zincblende InP ((111) biaxial strain, ε = -0.75%) was studied in PBEsol, where its modulus of rigidity (Hill average) equals 32.26 GPa, its E_VRH equals 83.94 GPa, its strain energy Es equals 1.406 meV atom⁻¹, its mean biaxial stress (tension positive) equals -1.093 GPa and its VRH Poisson's ratio equals 0.301. As measured, InP (zincblende, F-43m) has a Poisson's ratio of 0.369 (300 K, stress and strain within {111} plane; derived from measured elastic constants, ultrasonic wave velocity). As measured, unstrained InP (F-43m) has a shear modulus of 33 GPa and a Young's modulus of 89 GPa.

Within PET-OMAD-S (machine-learned potential), cubic NbVIr6 (No. 225) is found to have a modulus of rigidity (Hill average) of 202.3 GPa, an E_VRH of 500.7 GPa, a highest phonon frequency at q = 0 for the cell used in the calculation of 204.6 cm⁻¹, an energy of mixing ΔE_mix (reference states: NbIr3 and VIr3, both in space group Pm-3m) of 17.04 meV atom⁻¹, a VRH Poisson's ratio of 0.237 and a polycrystalline P-wave velocity of 5.555 km/s.

Within PBEsol, tetragonal CdZn2S2Se (No. 119) is found to have a modulus of rigidity (Hill average) of 25.23 GPa, an E_VRH of 67.39 GPa, a C11 of 109.8 GPa, a C12 of 35.73 GPa and a C13 of 58.06 GPa.

tetragonal TaMo3 (No. 123) was studied in PET-OMAD-S (machine-learned potential), where its modulus of rigidity (Hill average) equals 83.97 GPa, its E_VRH equals 225.5 GPa, its C11 equals 398.2 GPa, its C12 equals 160.6 GPa, its C13 equals 160.4 GPa and its C33 equals 389.4 GPa.

zincblende GaAs (No. 216) (uniaxially strained by -2.4% along [110]) was studied in PBEsol, where its modulus of rigidity (Hill average) equals 43.35 GPa, its E_VRH equals 108.8 GPa, its strain energy Es equals 5.028 meV atom⁻¹, its uniaxial tensile stress (negative in compression) equals -2.905 GPa and its VRH Poisson's ratio equals 0.255. In experiments on unstrained GaAs (F-43m), the shear modulus is 48.7 GPa and the Poisson's ratio is 0.23. In experiments on unstrained GaAs (zincblende, F-43m), the Young's modulus is 120 GPa.

monoclinic Cu3AlRh2O6 (No. 12) was studied in PBEsol, where its modulus of rigidity (Hill average) equals 54.91 GPa, its E_VRH equals 149.8 GPa, its highest phonon frequency at q = 0 for the cell used in the calculation equals 694.4 cm⁻¹, its energy of mixing ΔE_mix (reference states: CuRhO2 and CuAlO2, both in space group R-3m) equals -0.596 meV atom⁻¹, its VRH Poisson's ratio equals 0.364 and its polycrystalline P-wave velocity equals 6.267 km/s.

Within PET-OMAD-S+D3(BJ) (machine-learned potential), rhombohedral ScY2GaN4 (No. 166) is found to have a modulus of rigidity (Hill average) of 85.78 GPa, an E_VRH of 223.4 GPa, a C11 of 327.4 GPa, a C12 of 136.3 GPa, a C13 of 102.3 GPa and a C33 of 356.3 GPa.

Within WC, trigonal Pb2HgTe3 (No. 164) is found to have a modulus of rigidity (Hill average) of 12.49 GPa, an E_VRH of 34.63 GPa, a C11 of 67.89 GPa, a C12 of 45.84 GPa, a C13 of 41.04 GPa and a C33 of 63.90 GPa.

Within PBEsol, B1 SrTe is found to have a modulus of rigidity (Hill average) of 21.79 GPa, an E_VRH of 54.33 GPa, a C11 of 86.39 GPa, a C12 of 10.37 GPa and a C44 of 14.75 GPa.

rhombohedral CaCN2 (No. 166) was studied in LDA, where its modulus of rigidity (Hill average) equals 13.05 GPa, its E_VRH equals 37.20 GPa, its C11 equals 109.9 GPa, its C12 equals 44.72 GPa and its C13 equals 65.48 GPa.

Within SevenNet-0 (machine-learned potential), cubic ZrV3 (No. 225) is found to have a modulus of rigidity (Hill average) of 14.23 GPa, an E_VRH of 41.24 GPa, a highest phonon frequency at q = 0 for the cell used in the calculation of 208.6 cm⁻¹, a ΔE_mix vs. Im-3m V and Im-3m Zr of 249.3 meV atom⁻¹, a VRH Poisson's ratio of 0.449 and a polycrystalline P-wave velocity of 4.899 km/s.

Within PET-OMAD-S (machine-learned potential), SnSi2 (P3m1) is found to have a modulus of rigidity (Hill average) of 32.91 GPa, an E_VRH of 84.43 GPa, a C11 of 113.5 GPa, a C12 of 42.95 GPa, a C13 of 35.98 GPa and a C33 of 126.3 GPa.